Computed values

1. hcp In: PBEsol lattice constant a 3.307 Å, lattice constant c 5.433 Å, density 7.410 g/cm³, mean distance to the nearest neighbour 3.307 Å, mean distance from In to its 12 nearest neighbours 3.314 Å; vs experiment: In (I4/mmm): density 7.25 g/cm³ (288 to 293 K)
2. PtRh4 (space group I4/m): r2SCAN lattice constant a 6.051 Å, lattice constant c 3.831 Å, density 14.37 g/cm³, mean distance to the nearest neighbour 2.685 Å, mean distance from Pt to its 12 nearest neighbours 2.712 Å
3. rhombohedral RuMn3S6 (space group R-3, rhombohedral): PBEsol (remark: not the ground state) lattice constant a 5.667 Å, lattice constant c 16.24 Å
4. monoclinic In8As3Sb5 (space group Cm, monoclinic), substitutional silicon impurity at the arsenic site (SiAs) (site 2 of 3), 1 in 9: r2SCAN lattice constant a 7.811 Å, lattice constant b 4.511 Å, lattice constant c 29.70 Å, mean distance from the doped site to its 4 nearest neighbours 2.616 Å, change in volume per atom -0.307 %
5. trigonal SrRuOsO6 (space group P312, trigonal), substitutional nitrogen impurity at the oxygen site (NO), 2.78% N: r2SCAN (remark: doubtful) lattice constant a 5.257 Å, lattice constant c 5.224 Å, mean distance from the doped site to its 2 nearest neighbours 1.834 Å, change in volume per atom 0.017 %
6. orthorhombic W3Mo3Al2 (space group Pmm2, orthorhombic): r2SCAN lattice constant a 4.924 Å, lattice constant b 4.991 Å, lattice constant c 4.960 Å, density 12.17 g/cm³, mean distance to the nearest neighbour 2.547 Å, mean distance from Mo to its 14 nearest neighbours 2.883 Å
7. orthorhombic W3RhB3 (space group Cmcm, orthorhombic), substitutional sulfur impurity at the boron site (SB) (next to 2 B), 1 in 18: r2SCAN lattice constant a 3.220 Å, lattice constant b 8.654 Å, lattice constant c 11.12 Å, mean distance from the doped site to its 2 nearest neighbours 2.131 Å, change in volume per atom 1.384 %
8. Ag2Cu7 (space group C2/m): r2SCAN lattice constant a 10.76 Å, lattice constant b 2.664 Å, lattice constant c 8.323 Å, density 9.518 g/cm³, mean distance to the nearest neighbour 2.527 Å, β of the conventional cell 105.0 °
9. hexagonal Zr4AuGaN2 (space group P-6m2, hexagonal): r2SCAN lattice constant a 3.287 Å, lattice constant c 13.95 Å, density 8.390 g/cm³, mean distance to the nearest neighbour 2.437 Å, shortest distance between two atoms 2.268 Å
10. SrAg2In5, (010)-oriented slab, about 12 Å thick (on the ordered crystal's own axes): PBEsol lattice constant a 4.410 Å, lattice constant b 10.90 Å, mean distance to the nearest neighbour 2.868 Å, height between the outermost atoms 11.36 Å
11. hexagonal CaAuP (space group P63/mmc, hexagonal), substitutional tin impurity at the phosphorus site (SnP), 1 in 8: r2SCAN lattice constant a 4.289 Å, lattice constant c 8.090 Å, mean distance from the doped site to its 3 nearest neighbours 2.623 Å, change in volume per atom 3.026 %
12. rhombohedral Ga14CuTe19 (space group R3, rhombohedral): PBEsol lattice constant a 13.96 Å, lattice constant c 17.42 Å
13. La3In3Ga (space group P-1): r2SCAN lattice constant a 4.622 Å, lattice constant b 6.442 Å, lattice constant c 15.23 Å
14. rhombohedral CdCN2 (space group R-3m, rhombohedral), substitutional gallium impurity at the cadmium site (GaCd), 25% Ga: r2SCAN lattice constant a 3.486 Å, lattice constant c 14.47 Å, mean distance from the doped site to its 6 nearest neighbours 2.253 Å, change in volume per atom -3.995 %
15. WMoSSe3, free-standing 2D crystal: r2SCAN lattice constant a 3.285 Å, lattice constant b 5.684 Å, height between the outermost atoms 3.367 Å
16. Ca2AuGa (space group Fm-3m), Si substituting for Ga, 1 in 8: r2SCAN lattice constant a 7.247 Å, mean distance from the doped site to its 8 nearest neighbours 3.089 Å, change in volume per atom -0.285 %